Calculated properties

## TcF2Cl2 [Cmmm], neutral chlorine-site vacancy, 30-atom cell, from the pure elements
PET-OMat-S (machine-learned potential) results
remark: doubtful: it includes the strain energy of another functional's geometry
formation enthalpy: 2.89 eV

## RuAl6Si2 [P31m], neutral aluminum antisite on the silicon site, 27-atom cell, from the pure elements
MACE-MPA-0 (machine-learned potential) results
formation enthalpy: 0.29 eV

## Co2AuAgSn4 [P2/m], neutral cobalt antisite on the tin site (next to 2 Ag, 1 Au, 3 Co and 3 Sn), 32-atom cell, from the pure elements
PET-OMat-S (machine-learned potential) results
formation enthalpy: 1.76 eV

## YCu4Ga [Cmmm], neutral yttrium-site vacancy, 36-atom cell, from the pure elements
r²SCAN results
formation enthalpy: 3.62 eV

## Mg4Ta3TiN8 [R-3m], neutral Mg vacancy (site 1 of 2), 32-atom cell, from the pure elements
PET-MAD-S 1.6 (machine-learned potential) results
formation enthalpy: 1.86 eV

## NbW3SSe7 [Pm], neutral selenium antisite on the tungsten site (site 2 of 3), 24-atom cell, from the pure elements
SevenNet-l3i5 (machine-learned potential) results
remark: doubtful: it includes the strain energy of another functional's geometry
formation enthalpy: 4.06 eV

## TaNb2WP4 [Pmm2], neutral tantalum antisite on the niobium site (site 1 of 2), 32-atom cell, from the pure elements
r²SCAN results
formation enthalpy: 0.19 eV

## Ti4CrCN4 [R-3m], neutral N-on-C antisite, 40-atom cell, from the pure elements
MACE-MPA-0 (machine-learned potential) results
formation enthalpy: -1.76 eV

## Al7As3Sb4 [R3m], neutral antimony antisite on the arsenic site (site 2 of 3), 42-atom cell, from the pure elements
r²SCAN results
formation enthalpy: 0.60 eV

## In5AlAs2Sb4 [P1], neutral arsenic antisite on the antimony site (site 4 of 4), 36-atom cell, from the pure elements
r²SCAN results
formation enthalpy: -0.31 eV

## MnRuCoGa [F-43m], neutral cobalt antisite on the manganese site, 32-atom cell, from the pure elements
PBEsol results
formation enthalpy: 0.79 eV

## vacancy-ordered double perovskite Rb2ZrCl6, neutral hydrogen interstitial, 36-atom cell, from the pure elements
r²SCAN results
formation enthalpy: 2.50 eV

## Al4Hf2ZrC6 [R3m], neutral zirconium antisite on the hafnium site (site 1 of 2), 52-atom cell, from the pure elements
PBEsol results
formation enthalpy: 0.10 eV

## Nb3Mo3AgAl [R3], neutral niobium antisite on the molybdenum site, 32-atom cell, from the pure elements
PET-MAD-S 1.6 (machine-learned potential) results
formation enthalpy: -0.04 eV

## Ge9Si5 [Cm], neutral Si-on-Ge antisite (site 8 of 9), 42-atom cell, Si-rich
HSE06 results
remark: doubtful: it includes the strain energy of another functional's geometry
formation enthalpy: 0.03 eV

## HfRhP [P31m], neutral rhodium antisite on the phosphorus site (next to 3 Hf and 6 Rh), 27-atom cell, from the pure elements
PBEsol results
formation enthalpy: 2.24 eV

## TaMnRuGa [F-43m], neutral manganese antisite on the ruthenium site, 32-atom cell, from the pure elements
r²SCAN results
formation enthalpy: 0.42 eV

## NbCoAl5 [P4/mmm], neutral aluminum-site vacancy (11-fold site), 28-atom cell, from the pure elements
HSE06 results
remark: doubtful: it includes the strain energy of another functional's geometry
formation enthalpy: 1.56 eV

## Sr3Bi2S4Te2 [R-3m], neutral sulfur-site vacancy (next to 6 Sr), 33-atom cell, from the pure elements
MACE-MPA-0+D3(BJ) (machine-learned potential) results
formation enthalpy: 4.81 eV

## RhPd2In4 [I4/mmm], neutral C interstitial, 28-atom cell, from the pure elements
HSE06 results
remark: doubtful: it includes the strain energy of another functional's geometry
formation enthalpy: 4.32 eV

## MgAg6Al [P-6m2], neutral silver-site vacancy (site 2 of 2), 24-atom cell, from the pure elements
r²SCAN results
formation enthalpy: 0.81 eV

## LiAgAl2Se4 [I-42m], neutral silver antisite on the aluminum site, 40-atom cell, from the pure elements
HSE06 results
remark: doubtful: it includes the strain energy of another functional's geometry
formation enthalpy: 4.20 eV

## Na2NiPbO4 [P2/m], neutral hydrogen interstitial, 32-atom cell, from the pure elements
r²SCAN results
formation enthalpy: 0.49 eV

## Y2Ge2Bi [P4/mbm], neutral germanium-site vacancy, 30-atom cell, from the pure elements
PET-OMat-S (machine-learned potential) results
formation enthalpy: 1.01 eV

## Ba2Ag3ZnAl4 [P-4m2], neutral barium-site vacancy, 40-atom cell, from the pure elements
PET-MAD-S 1.6 (machine-learned potential) results
formation enthalpy: 3.40 eV

## PtPd5 [C2/m], neutral palladium-site vacancy (site 3 of 3), 36-atom cell, Pt-rich
PET-OMat-S (machine-learned potential) results
formation enthalpy: 1.13 eV

## Mg3AgIn [Pm-3m], neutral silver-site vacancy, 30-atom cell, from the pure elements
TM results
remark: doubtful: it includes the strain energy of another functional's geometry
formation enthalpy: 0.76 eV

## Pb2Sn2S3Se [P4mm], neutral selenium antisite on the sulfur site (site 1 of 3), 32-atom cell, from the pure elements
r²SCAN results
formation enthalpy: -0.04 eV

## NaAg3S2 [Fd-3m], neutral silver-site vacancy, 24-atom cell, from the pure elements
PET-MAD-S 1.6+D3(BJ) (machine-learned potential) results
formation enthalpy: 0.63 eV

## Pt9ZnSn2 [P4/mmm], neutral Sn-on-Pt antisite (site 4 of 4), 24-atom cell, from the pure elements
r2SCAN+SOC results
remark: doubtful: it includes the strain energy of another functional's geometry
formation enthalpy: -0.02 eV

## Hf2VS3Se3 [P1], neutral selenium-site vacancy (site 2 of 3), 36-atom cell, from the pure elements
r2SCAN+D3(BJ) results
remark: doubtful: it includes the strain energy of another functional's geometry
formation enthalpy: 0.62 eV

## Sc3RhZn8 [Cm], neutral scandium-site vacancy (next to 1 Rh, 3 Sc and 12 Zn), 36-atom cell, from the pure elements
LDA results
remark: doubtful: it includes the strain energy of another functional's geometry
formation enthalpy: 3.14 eV